[DFT-LDA] A15 Nb3Sn (space group Pm-3n), neutral Sn vacancy, 32-atom cell (remark: doubtful: the average over energy may be far from the value at the Fermi level itself, and can even change the other way): density of states N(E) averaged over approximately EF ± 0.4 eV = 1.257 states/eV per atom